First-principles data

| Compound | Symmetry | Case | Method | Remark | Result |
|---|---|---|---|---|---|
| one Ag atom on suspended single-layer 1T-ZrS2 with a closest-spaced pair of V_S, one per face | - | - | r2SCAN+rVV10 | not checked against measurements; the empty opening is metastable | barrier to cross the sheet from its landing position 1.36 eV |
| alpha-quartz SiO2 | P3221 | Al on Si's site next to interstitial H, charge -1, spin 1/2, about C1 symmetry, nucleus: O with 2 Si at 1.60 to 1.61 Å, 2.34 Å from the atom with the most spin | r2SCAN on HSE06 geometries | this charge is never the stable one; in a test radical the isotropic part was over 25% off the all-electron value | isotropic ¹⁷O HFCC -34.3 MHz; ¹⁷O axial hyperfine parameter b with A∥ = a + 2b -4.58 MHz |
| HfCl4 adsorbed on hydroxylated α-Al2O3(1-102), with 4.1 terminal OH and 4.1 bridging OH per nm² | - | coverage 0.82 per nm², intact | r2SCAN+rVV10 | not checked against measurements; a bond of the surface opens | binding energy to the surface (negative if bound) -3.41 eV |
| aqueous Si(GeH3)F2-GeH3 + F⁻ reaction (Si–Ge cleavage, SiGe cluster model) | - | 3 further explicit waters, etchant at 1 mol/L, associative path | r2SCAN-D4/SMD//B3LYP-D4 | this method missed its lab check; no saddle was found, so a constrained structure stands in for it | ΔG_TS1 relative to the sum of the isolated reactants (Si–F bond making, T = 25 °C) 30.8 kJ/mol |
| magnesium oxide (MgO) | Fm-3m | primary knock-on magnesium atom, bonded to 6 O, 184-atom cell at 0 K, kicked about 3° off [111], 52° from pointing at a bonded neighbour, on a line that passes 0.2 Å from the O atom 3.6 Å ahead | r2SCAN molecular dynamics | - | maximum PKA displacement at a recoil energy of 11.9 eV 1.79 Å; maximum PKA displacement at a recoil energy of 14.3 eV 1.95 Å; maximum PKA displacement at a recoil energy of 17.2 eV 2.09 Å; maximum PKA displacement at a recoil energy of 20.6 eV 2.21 Å; maximum PKA displacement at a recoil energy of 24.8 eV 2.33 Å; maximum PKA displacement at a recoil energy of 29.7 eV 2.44 Å |
| otherwise H-passivated Si(001)-2×1 surface | - | reaction SiH2Cl2(g) → SiHCl2* + H* (dissociative adsorption) at the two atoms of one dimer (bare Ge and bare Ge), 2.36 nm² cell | RPBE//r2SCAN+rVV10 | not checked against measurements | adsorption energy prior to reaction, negative for binding 0.12 eV; overall reaction energy, from the separated reactants to the product -1.01 eV |
| non-crystalline InGaZnO4 | - | O atom (bonded to 1 In and 3 Zn; 3.25 Å from the defect) at an O vacancy (charge +2; the missing O was bonded to 1 In and 3 Zn; nearest metals Zn at 2.0 Å, In at 2.2 Å, Zn at 2.4 Å, Zn at 2.7 Å and Zn at 3.3 Å) | r²SCAN | such values missed their lab check; a learned potential made the glass; includes a lasting rearrangement of the glass; the sign means little, as η is near 1 | nuclear quadrupole coupling constant C_Q of ¹⁷O -2.26 MHz; electric field gradient asymmetry parameter 0.93 |
| dissociation of gaseous MnI(CO) into MnI and CO | - | - | B2GP-PLYP-D3(BJ)//ωB97X-D3(BJ) | not checked against measurements; spin-contaminated | dissociation energy at 0 K 0.31 eV |
| O vacancy with 2 N in place of 2 O beside it near the interface of amorphous Al2O3 on amorphous InGaZnO4 | - | 0.7 Å into the amorphous InGaZnO4 from interface 2 | HSE06 | one site in one model; a metastable level; the glass itself may hold the carrier; the defect moves or rebonds away from this site; includes a wider rearrangement of the stack; this method missed its lab check | ε(+2/+1) − E_VBM, a-InGaZnO4 1.77 eV; ε(+1/0) − E_VBM, a-InGaZnO4 1.97 eV |
| SiO2 on Si0.75Ge0.25(001) coherently strained to Si | - | Si dangling bond (backed by two Si and one Ge, a model of the Pb1 centre) near the interface, 1.0 Å into the Si0.75Ge0.25 from interface 1 | HSE06 | one site in one model | integrated spin density in charge state -1 0.00 μ_B; nearest-neighbor distance of the Si atom, to Si, charge state -1 2.337 Å; IAO atomic charge of Si for the defect in charge state -1 -0.36 e |
| amorphous HfF4 | - | reaction Hf* + 4 F* + 3 Al(CH3)3(g) → Hf vacancy + HfF(CH3)3(g) + 3 AlF(CH3)2(g) at a top Hf atom (originally bonded to 6 F), 1.39 nm² cell | r2SCAN+rVV10 | this method missed its lab check on which materials etch; one site of one small amorphous model | ΔE_overall per atom removed 3.72 eV |
| CCC(CH2)CO adsorbed on the Ru(10-15) surface | - | - | RPBE//rev-vdW-DF2 | the same calculation in rev-vdW-DF2 missed its lab check | formation energy relative to CH4(g), H2O(g) and H2(g) 7.08 eV |
| gaseous HfBr(NMe2)3 | - | name: bromotris(dimethylamido)hafnium | binary-encounter-Bethe (BEB) theory on Hartree-Fock orbitals with an ωB97M-V threshold | not checked against measurements; Hartree-Fock's electronic state may differ from DFT's | total electron-impact ionization cross section at 10 eV 1.06 Å²; total electron-impact ionization cross section at 12 eV 2.52 Å²; total electron-impact ionization cross section at 15 eV 5.69 Å²; total electron-impact ionization cross section at 20 eV 12.4 Å²; total electron-impact ionization cross section at 30 eV 22.1 Å²; total electron-impact ionization cross section at 50 eV 30.1 Å² |
| antipolar orthorhombic (Pbca) ZrO2 with Si on 12.5% of the cation sites, with the dopants clustered on neighbouring sites | - | stress-free, Zr28Si4O64 cell | PBEsol | not checked against measurements | theoretical bandgap energy (counting any defect levels) 3.35 eV |
| silicon (Si) | Fd-3m | periodically ordered alloy containing 1 O_Si per 16 Si lattice sites, neutral Si15O cell of symmetry Imm2, in shear on (111) along [11-2], other stresses relaxed | RPBE | the cell distorts with no load, and only one orientation of that was followed | true shear stress at a shear strain of 1.4% 0.59 GPa; true shear stress at a shear strain of 3.5% 1.42 GPa; true shear stress at a shear strain of 7% 2.71 GPa; true shear stress at a shear strain of 10.5% 3.86 GPa; true shear stress at a shear strain of 14% 4.84 GPa; true shear stress at a shear strain of 17.5% 5.59 GPa |
| Mg-Hf co-doped wurtzite AlN with 16.7% Mg and 16.7% Hf on the cation sites | - | (0001) film at -3% biaxial strain, one quasi-random Al32Mg8Hf8N48 cell, single domain | LDA | not checked against measurements | elastic tensor component C11 333 GPa; elastic tensor component C12 165 GPa; elastic tensor component C13 129 GPa; elastic tensor component C33 299 GPa; elastic tensor component C44 75 GPa |